Computed values

According to r2SCAN meta-GGA, ScTaNi₂Pt₄ in Pmm2 has a ΔEf of -0.77 eV/atom. At the r2SCAN meta-GGA level, Sc3Ni8Ge in R3m shows a ΔEf of -0.42 eV/atom.